tetragonal CdSn7O8 in No. 99, Au_Sn (site 1 of 7), 1-in-14 replacement by HSE06+D3(BJ) (remark: doubtful: the cells may differ in a second way, such as a distortion that only some of them made, so their differences needn't come from the stated change) -> electronic DOS in a window of about ±0.4 eV centered on the Fermi energy 0.062 states/eV per atom
rhombohedral Ga7P3As3Sb in No. 160, In_Ga (site 5 of 7), 1-in-21 replacement by DFT-r2SCAN -> substitutional energy 0.2 eV
tetragonal K3ZnF6 in No. 87 by r2SCAN+D3(BJ)-ATM+SOC -> electronic DOS in a window of about ±0.4 eV centered on the Fermi energy 0.560 states/eV per atom
trigonal ordered Hf0.25Ti0.75As0.5P0.5 in No. 156 by DFT-PBEsol -> c33 245.4 GPa, c44 140.2 GPa, Poisson's ratio νH in the Hill approximation 0.239, longitudinal acoustic velocity (polycrystalline average) 6.212 km s⁻¹, speed of sound (shear waves, polycrystal) 3.637 km s⁻¹, elastic Debye temperature θD 472.6 K
tetragonal ScFe2Al4 in No. 139, Zn_Al, 1-in-16 replacement by DFT-r2SCAN -> electronic DOS in a window of about ±0.4 eV centered on the Fermi energy 0.526 states/eV per atom, spin polarisation in the vicinity of the Fermi level -14.32 %, net spin magnetic moment per cell 17 μB, highest spin moment of any atom 2.389 μB
(100) monoclinic CaTi2WO8 surface in No. 12, 7.0 Å slab by DFT-PBEsol -> γ_surf 0.4 J/m²
(010) orthorhombic CoPt3Ni2 surface in No. 65, 5.7 Å slab by DFT-r2SCAN -> electron work function 5.2 eV
monoclinic YSc5Ga2N8 in No. 8, V_N^{0} (site 8 of 8), 48-site supercell, all Δμ = 0 relative to the elemental phases by MACE-MPA-0 (machine-learned potential) -> formation enthalpy 3.1 eV
hexagonal CaCu2Zn3 in No. 191, Zn_Cu^{0}, periodic cell with 36 atoms by DFT-r2SCAN -> average displacement of first-nearest-neighbor atoms away from the defect site 0.036 Å, maximum displacement of a host atom from its unrelaxed position 0.043 Å
RbLaSe2 in R-3m, (11-20) surface, 13.2 Å film by HSEsol -> calculated lowest direct band-gap energy E_dir 2.783 eV
(010) monoclinic Nb2CoSi2 surface in No. 12, 3.7 Å slab by HSE12s -> electron work function 4.5 eV
trigonal ZrVI6 in No. 162, v_I^{0}, periodic cell with 24 atoms by DFT (LDA) (remark: not the ground state; doubtful: the moment doesn't fit the electron count, so bands are partly filled on this k-mesh) -> calculated electronic gap between occupied and empty levels 0.000 eV
cubic ScZrRh2 in No. 225, Nb_Zr, 1-in-8 replacement by DFT-PBEsol -> substitutional energy 1.3 eV
tetragonal Cs2PtF4Cl2 in No. 139, Ba_Cs, 1-in-8 replacement by TASK -> net spin magnetic moment per cell 0.992 μB, highest spin moment of any atom 0.148 μB
Nb4N5 in I4/m, (100) surface, 3.4 Å film by DFT-r2SCAN -> average nearest-neighbour interatomic distance 1.994 Å, separation of the film's two opposite outermost atomic planes 2.836 Å, separation of the closest pair of atoms 1.882 Å
Na5HCl4 in I4/mmm, neutral Na vacancy (next to 2 Cl and 4 H), 30-atom cell by PBEsol+D3(BJ) -> net spin magnetic moment per cell 1 μB, highest spin moment of any atom 0.914 μB
monoclinic Ga2S3, Se_Ga (site 2 of 2), x_Se = 25% by DFT-r2SCAN -> unit-cell parameter b 6.713 Å, c 7.334 Å, average distance from the impurity site to the 4 nearest atoms 2.611 Å, lattice volume change on a per-atom basis 11.47 %
(111) cubic ordered W0.5Mo0.5 surface in No. 227, 3.6 Å slab by DFT (LDA) -> electronic DOS in a window of about ±0.2 eV centered on the Fermi energy 2.012 states/eV per atom
rhombohedral MnPt3Sb8 in No. 148, V_Sb^{0} (next to 3 Pt and 1 Sb), 24-site supercell, all Δμ = 0 relative to the elemental phases by PET-OMat-S (machine-learned potential) (remark: not the ground state) -> formation enthalpy 2.4 eV
URuB4 in Cmmm, neutral B vacancy (site 3 of 3), 24-atom cell by DFT-r2SCAN -> electronic DOS in a window of about ±0.4 eV centered on the Fermi energy 0.831 states/eV per atom
tetragonal Zr3Sb4 in No. 139, Sc_Zr (14-fold site), 1-in-15 replacement by DFT-HSE06 -> electronic DOS in a window of about ±0.4 eV centered on the Fermi energy 0.390 states/eV per atom
monoclinic Zr2Fe2Cu in No. 15 by DFT (LDA) (remark: doubtful: it includes the strain energy of another functional's geometry) -> formation energy -0.2 eV per atom
YPd3S4 in Pm-3n by HISS -> electronic DOS in a window of about ±0.4 eV centered on the Fermi energy 0.245 states/eV per atom
(0001) trigonal Ir2In3 surface in No. 164, 16.5 Å slab by DFT (LDA) -> γ_surf 1.3 J/m²